Computed values

RbAgScCl5 [C2/c] / r2SCAN+rVV10 / Bader partial charge averaged over Rb sites 0.88 e / Bader partial charge averaged over Ag sites 0.61 e / Bader partial charge averaged over Sc sites 2.02 e / Bader partial charge averaged over Cl sites -0.70 e
Ti2Rh3Ir3 [Pmmm] / r²SCAN / Bader partial charge averaged over Ti sites 1.60 e / Bader partial charge averaged over Rh sites -0.38 e / Bader partial charge averaged over Ir sites -0.68 e
NbCo3In2 [P4/mmm] / r²SCAN / Bader partial charge averaged over Nb sites 0.99 e / Bader partial charge averaged over Co sites -0.47 e / Bader partial charge averaged over In sites 0.21 e
Rb3K2OsO6 [C2/m] / r²SCAN / Bader partial charge averaged over Rb sites 0.83 e / Bader partial charge averaged over K sites 0.83 e / Bader partial charge averaged over Os sites 2.72 e / Bader partial charge averaged over O sites -1.15 e
Li8Ti4O11 [P1] / r2SCAN+U / Bader partial charge averaged over Li sites 0.90 e / Bader partial charge averaged over Ti sites 2.08 e / Bader partial charge averaged over O sites -1.41 e
CaPd4 [I4/m] / r²SCAN / Bader partial charge averaged over Ca sites 1.33 e / Bader partial charge averaged over Pd sites -0.33 e
FePd5Ag2 [I4/mmm] / r²SCAN / Bader partial charge averaged over Fe sites 0.87 e / Bader partial charge averaged over Pd sites -0.21 e / Bader partial charge averaged over Ag sites 0.10 e
K2SiSeS2 [C2/m] / r2SCAN+rVV10 / Bader partial charge averaged over K sites 0.83 e / Bader partial charge averaged over Si sites 2.57 e / Bader partial charge averaged over Se sites -1.33 e / Bader partial charge averaged over S sites -1.45 e
BaCaSn2O6 [Pmc2_1] / r²SCAN / Bader partial charge averaged over Ba sites 1.56 e / Bader partial charge averaged over Ca sites 1.63 e / Bader partial charge averaged over Sn sites 2.57 e / Bader partial charge averaged over O sites -1.39 e
ZrCu2Al2 [I4/mmm] / r²SCAN / Bader partial charge averaged over Zr sites 1.61 e / Bader partial charge averaged over Cu sites -2.21 e / Bader partial charge averaged over Al sites 1.40 e
Mn3O2(BO3) [P2/m] / r2SCAN+U / Bader partial charge averaged over Mn sites 1.64 e / Bader partial charge averaged over B sites 2.41 e / Bader partial charge averaged over O sites -1.46 e
Rh5Zn2GaB2 [P4/mbm] / r²SCAN / Bader partial charge averaged over Rh sites -0.42 e / Bader partial charge averaged over Zn sites 0.67 e / Bader partial charge averaged over Ga sites 0.51 e / Bader partial charge averaged over B sites 0.11 e
HfZrPdZn [P4mm] / r²SCAN / Bader partial charge averaged over Hf sites 1.39 e / Bader partial charge averaged over Zr sites 1.24 e / Bader partial charge averaged over Pd sites -1.59 e / Bader partial charge averaged over Zn sites -1.04 e
LaY2Si4 [Immm] / r²SCAN / Bader partial charge averaged over La sites 1.34 e / Bader partial charge averaged over Y sites 1.53 e / Bader partial charge averaged over Si sites -1.10 e
LiSrTa2O6(OH) [Ama2] / r²SCAN / Bader partial charge averaged over Li sites 0.91 e / Bader partial charge averaged over Sr sites 1.64 e / Bader partial charge averaged over Ta sites 3.02 e / Bader partial charge averaged over O sites -1.32 e / Bader partial charge averaged over H sites 0.62 e
C3H8N10O4 [P-1] / r2SCAN+rVV10 / Bader partial charge averaged over C sites 1.21 e / Bader partial charge averaged over H sites 0.46 e / Bader partial charge averaged over O sites -0.48 e / Bader partial charge averaged over N sites -0.53 e
KBiCu2S3 [P-1] / r²SCAN / Bader partial charge averaged over K sites 0.83 e / Bader partial charge averaged over Bi sites 1.11 e / Bader partial charge averaged over Cu sites 0.46 e / Bader partial charge averaged over S sites -0.96 e
V5MoCr6 [Cmmm] / r²SCAN / Bader partial charge averaged over V sites 0.50 e / Bader partial charge averaged over Mo sites -0.56 e / Bader partial charge averaged over Cr sites -0.32 e
Ce2MnO2Te2 [C2/m] / r²SCAN / Bader partial charge averaged over Ce sites 1.93 e / Bader partial charge averaged over Mn sites 1.23 e / Bader partial charge averaged over O sites -1.35 e / Bader partial charge averaged over Te sites -1.19 e
LaIrSi3 [I4mm] / r²SCAN / Bader partial charge averaged over La sites 1.57 e / Bader partial charge averaged over Ir sites -2.14 e / Bader partial charge averaged over Si sites 0.19 e
Mo4Al [I4/m] / r²SCAN / Bader partial charge averaged over Mo sites -0.23 e / Bader partial charge averaged over Al sites 0.91 e
Nd(ClO4)3 [P63/m] / r²SCAN / Bader partial charge averaged over Nd sites 2.45 e / Bader partial charge averaged over Cl sites 3.46 e / Bader partial charge averaged over O sites -1.07 e
Y2Rh5InB2 [P4/mbm] / r²SCAN / Bader partial charge averaged over Y sites 1.71 e / Bader partial charge averaged over Rh sites -0.69 e / Bader partial charge averaged over In sites 0.38 e / Bader partial charge averaged over B sites -0.17 e
EuPdSbO6 [P-31c] / r²SCAN / Bader partial charge averaged over Eu sites 2.21 e / Bader partial charge averaged over Pd sites 1.54 e / Bader partial charge averaged over Sb sites 3.04 e / Bader partial charge averaged over O sites -1.13 e
Ca2PtCu3Ga4 [P-4m2] / r²SCAN / Bader partial charge averaged over Ca sites 1.41 e / Bader partial charge averaged over Pt sites -1.22 e / Bader partial charge averaged over Cu sites -0.48 e / Bader partial charge averaged over Ga sites -0.04 e
Rh3PdSn4 [Pm] / r²SCAN / Bader partial charge averaged over Rh sites -0.70 e / Bader partial charge averaged over Pd sites -0.59 e / Bader partial charge averaged over Sn sites 0.67 e
CrTiN [P4/nmm] / r²SCAN / Bader partial charge averaged over Cr sites 0.08 e / Bader partial charge averaged over Ti sites 1.73 e / Bader partial charge averaged over N sites -1.81 e
AgMg4(AsO4)3 [I-42d] / r²SCAN / Bader partial charge averaged over Ag sites 0.66 e / Bader partial charge averaged over Mg sites 1.78 e / Bader partial charge averaged over As sites 2.83 e / Bader partial charge averaged over O sites -1.36 e
Zr4AlN2 [Cmcm] / r²SCAN / Bader partial charge averaged over Zr sites 1.34 e / Bader partial charge averaged over Al sites -1.43 e / Bader partial charge averaged over N sites -1.95 e
MgInGaS4 [Imma] / r²SCAN / Bader partial charge averaged over Mg sites 1.70 e / Bader partial charge averaged over In sites 1.47 e / Bader partial charge averaged over Ga sites 1.36 e / Bader partial charge averaged over S sites -1.13 e
pyrochlore samarium dititanate / r²SCAN / Bader partial charge averaged over Sm sites 2.22 e / Bader partial charge averaged over Ti sites 2.38 e / Bader partial charge averaged over O sites -1.31 e
Ta3Sb(PO4)6 [R3] / r²SCAN / Bader partial charge averaged over Ta sites 3.17 e / Bader partial charge averaged over Sb sites 2.27 e / Bader partial charge averaged over P sites 3.91 e / Bader partial charge averaged over O sites -1.47 e